Calculated properties

a shorted capacitor of polar (Pca21) Hf0.5Zr0.5O2 (001) between Ti-ended TiN(111) electrodes, 8 cation planes thick, ordered alloy, rock-salt TiN strained to fit the film, abrupt single-domain model, polarization counted from cubic fluorite, with 1 O removed for each outermost cation at its top interface, polarized toward the top interface; PBEsol on r2SCAN+rVV10 geometries (remark: the same calculation in HSE06 missed its lab check; a band edge is near the Fermi level in r2SCAN+rVV10, so carriers may spill into the film; electrons in the film probably pin an interface's barrier); electron injection barrier at the electrode to which the polarization points: 0.15 eV
MoSi$_{2}$(110)/w-Al$_{0.86}$B$_{0.14}$N(0001)/MoSi$_{2}$(110) heterostructure under short-circuit boundary conditions, 8 cation planes thick, ordered alloy with zigzag chains of the rarer cation, tetragonal MoSi2 strained to fit the film, abrupt single-domain model; HSE06 band edges on the r2SCAN+rVV10 line-up (remark: this method missed its lab check; an electrode reconstructed); n-type Schottky barrier with polarisation pointing away from the interface: 3.02 eV; electron injection barrier at the electrode to which the polarization points: 2.64 eV; hole Schottky barrier height with polarization pointing away from the interface: 2.83 eV; p-type Schottky barrier with polarisation pointing towards the interface: 3.21 eV
(001)-oriented polar orthorhombic Hf$_{0.5}$Zr$_{0.5}$O$_{2}$ (space group Pca2_1) between short-circuited tantalum-terminated TaN(111) electrodes, 8 cation planes thick, ordered alloy, rock-salt TaN strained to fit the film, abrupt single-domain model, polarization counted from cubic fluorite, with 1/2 O removed and 1/2 N added for each outermost cation at its top interface, polarized away from the top interface; PBEsol with a finer k-mesh on r2SCAN+rVV10 geometries (remark: the same calculation in HSE06 missed its lab check; an electrode reconstructed); n-type Schottky barrier with polarisation pointing away from the interface: 1.15 eV; electron injection barrier at the electrode to which the polarization points: 1.58 eV; hole Schottky barrier height with polarization pointing away from the interface: 2.90 eV; p-type Schottky barrier with polarisation pointing towards the interface: 2.47 eV
a shorted capacitor of wurtzite AlN (0001) between Pt(111) electrodes, 8 cation planes thick, fcc Pt strained to fit the film, abrupt single-domain model, with 1 N added for each outermost cation at its top interface, polarized away from the top interface; HSE06 band edges on the r2SCAN+rVV10 line-up (remark: this method missed its lab check; an electrode reconstructed); n-type Schottky barrier with polarisation pointing away from the interface: 4.13 eV; electron injection barrier at the electrode to which the polarization points: 3.62 eV; hole Schottky barrier height with polarization pointing away from the interface: 1.52 eV; p-type Schottky barrier with polarisation pointing towards the interface: 2.03 eV
short-circuited Ru(0001)/Hf$_{0.5}$Zr$_{0.5}$O$_{2}$(111)/Ru(0001) capacitor with a polar Pca2_1 film, 6 cation planes thick, ordered alloy, hcp Ru strained to fit the film, abrupt single-domain model, polarization counted from cubic fluorite, with Ta in place of the metal of the electrode's first plane at its top interface, polarized toward the top interface; PBEsol with a finer k-mesh on r2SCAN+rVV10 geometries (remark: the same calculation in HSE06 missed its lab check; the film became distorted at an interface); n-type Schottky barrier with polarisation pointing away from the interface: 1.49 eV; electron injection barrier at the electrode to which the polarization points: 1.03 eV; hole Schottky barrier height with polarization pointing away from the interface: 2.52 eV; p-type Schottky barrier with polarisation pointing towards the interface: 2.99 eV
(001)-oriented polar orthorhombic HfO$_{2}$ (space group Pca2_1) between short-circuited zirconium-terminated ZrB$_{2}$(0001) electrodes, 8 cation planes thick, AlB2-type ZrB2 strained to fit the film, abrupt single-domain model, polarization counted from cubic fluorite; HSE06 band edges on the r2SCAN+rVV10 line-up (remark: this method missed its lab check); n-type Schottky barrier with polarisation pointing away from the interface: 1.58 eV; electron injection barrier at the electrode to which the polarization points: 0.94 eV; hole Schottky barrier height with polarization pointing away from the interface: 4.53 eV; p-type Schottky barrier with polarisation pointing towards the interface: 5.17 eV
a shorted capacitor of polar (Pca21) HfO2 (111) between Ru(0001) electrodes, 6 cation planes thick, hcp Ru strained to fit the film, abrupt single-domain model, polarization counted from cubic fluorite, with 1 O removed for each outermost cation at its top interface, polarized toward the top interface; PBEsol on r2SCAN+rVV10 geometries (remark: the same calculation in HSE06 missed its lab check); n-type Schottky barrier with polarisation pointing away from the interface: 1.70 eV; electron injection barrier at the electrode to which the polarization points: 1.38 eV; hole Schottky barrier height with polarization pointing away from the interface: 2.62 eV; p-type Schottky barrier with polarisation pointing towards the interface: 2.94 eV
short-circuited TaN(111)/Al$_{0.86}$Sc$_{0.14}$N(0001)/TaN(111) capacitor with a wurtzite film and Ta-terminated electrodes, 8 cation planes thick, ordered alloy with zigzag chains of the rarer cation, rock-salt TaN strained to fit the film, abrupt single-domain model; TASK on r2SCAN+rVV10 geometries (remark: the same calculation in HSE06 missed its lab check; an electrode reconstructed); n-type Schottky barrier with polarisation pointing away from the interface: 2.11 eV; electron injection barrier at the electrode to which the polarization points: 2.29 eV; hole Schottky barrier height with polarization pointing away from the interface: 2.41 eV; p-type Schottky barrier with polarisation pointing towards the interface: 2.23 eV
a shorted capacitor of tetragonal (P4mm) PbTiO3 (001) between SrO-ended SrRuO3(001) electrodes, 17 cation planes thick, ending in TiO2, cubic perovskite SrRuO3 strained to fit the film, abrupt single-domain model, with Nb in place of all the outermost cations at its top interface, polarized away from the top interface, reached by spontaneous reversal from the opposite polarity; TASK on r2SCAN+rVV10 geometries (remark: the same calculation in HSE06 missed its lab check; sensitive to the k-mesh; carriers spilled into the film in r2SCAN+rVV10, so barriers and fields reflect a pinned band edge, not the interface; electrons in the film probably pin an interface's barrier); n-type Schottky barrier with polarisation pointing away from the interface: 0.35 eV; electron injection barrier at the electrode to which the polarization points: -0.31 eV; hole Schottky barrier height with polarization pointing away from the interface: 2.16 eV; p-type Schottky barrier with polarisation pointing towards the interface: 2.82 eV
WSi$_{2}$(110)/w-Al$_{0.86}$B$_{0.14}$N(0001)/WSi$_{2}$(110) heterostructure under short-circuit boundary conditions, 8 cation planes thick, ordered alloy with zigzag chains of the rarer cation, tetragonal WSi2 strained to fit the film, single domain; LDA on r2SCAN+rVV10 geometries (remark: the same calculation in HSE06 missed its lab check; an interface reacted); n-type Schottky barrier with polarisation pointing away from the interface: 2.67 eV; electron injection barrier at the electrode to which the polarization points: 2.18 eV; hole Schottky barrier height with polarization pointing away from the interface: 1.82 eV; p-type Schottky barrier with polarisation pointing towards the interface: 2.31 eV
short-circuited NiSi$_{2}$(111)/Zn$_{0.67}$Mg$_{0.33}$O(0001)/NiSi$_{2}$(111) capacitor with a wurtzite film and Si-terminated electrodes, 8 cation planes thick, ordered alloy with zigzag chains of the rarer cation, fluorite-type NiSi2 strained to fit the film, abrupt single-domain model; r2SCAN+rVV10 (remark: the same calculation in HSE06 missed its lab check; carriers spilled into the film in r2SCAN+rVV10, so barriers and fields reflect a pinned band edge, not the interface); n-type Schottky barrier with polarisation pointing away from the interface: -0.30 eV; electron injection barrier at the electrode to which the polarization points: -0.30 eV; hole Schottky barrier height with polarization pointing away from the interface: 2.45 eV; p-type Schottky barrier with polarisation pointing towards the interface: 2.45 eV
polar tetragonal (P4mm) BaTiO$_{3}$(001) slab between the (001) faces of two short-circuited platinum electrodes, 17 cation planes thick, ending in TiO2, fcc Pt strained to fit the film, abrupt single-domain model, with Sn in place of all the outermost cations at its top interface, polarized toward the top interface, reached by spontaneous reversal from the opposite polarity; LDA on r2SCAN+rVV10 geometries (remark: the same calculation in HSE06 missed its lab check); n-type Schottky barrier with polarisation pointing away from the interface: 0.31 eV; electron injection barrier at the electrode to which the polarization points: 1.26 eV; hole Schottky barrier height with polarization pointing away from the interface: 1.48 eV; p-type Schottky barrier with polarisation pointing towards the interface: 0.54 eV